{"compound": "Zn2InGaO5", "space_group": "P63/mmc", "system": "(11-20) surface, on: cation", "method": "r²SCAN", "E_ads(CO) on a metal or metalloid ion [eV]": -0.47, "E_ads(H2O) on a metal or metalloid ion [eV]": -1.37, "E_ads(CO) − E_ads(H2O) on a metal or metalloid ion [eV]": 0.90}
{"compound": "(110)-oriented Pd3AgS4 surface", "space_group": "P42/m, no. 84", "method": "r²SCAN", "vacuum work function [eV]": 5.69}
{"compound": "(0001)-oriented Zn4Mg6Ba surface", "space_group": "P-6m2, no. 187", "method": "r²SCAN", "γ_surf [J/m²]": 0.86}
{"compound": "ordered CdSnSb1.5As0.5", "space_group": "C2, no. 5", "method": "r²SCAN+rVV10", "modulus of elasticity in shear [GPa]": 21, "elastic modulus (E) [GPa]": 55}